At the a fit to the RPA's screening (on r2SCAN's bands) level, gamma-Sr2GeSe4 shows an inverse range of the screening of 1.20 Å⁻¹.